DFT results

- Fe3As [P63/mmc], (0001) face, 6.3 Å film: PBEsol+DMFT calculated electronic band gap 0.00 eV
- BaMg3La2 [P4/mmm], (110) surface, 11.3 Å film: hybrid DFT (HSE06) calculated electronic band gap 0.00 eV
- SnV4C2Se [P-6m2], B_C, 1 in 8: DFT (r2SCAN) ΔE_sub 0.31 eV
- Sr2IrO3, (100) film, about 7 Å thick (on the ordered crystal's own axes), with Rh for the outermost Ir: hybrid DFT (HSE06) magnetic moment 0.10 μ_B/atom
- ordered CaZn0.5Cd0.5P [P2/m]: DFT (PBEsol) formation energy per atom -0.73 eV per atom
- ordered Mg0.5Cd0.5B2 [Pmmm]: SevenNet-0 (machine-learned potential) atomic volume 10.4 A^3/atom
- Ga3AlN2P2 [P1]: DFT-LDA electronic DOS in a window of about ±0.4 eV centered on the Fermi energy 0.059 states/eV per atom
- Au4Ag3Al [P4/mmm], neutral Al vacancy, 32-atom cell: DFT (r2SCAN) electronic DOS in a window of about ±0.4 eV centered on the Fermi energy 0.266 states/eV per atom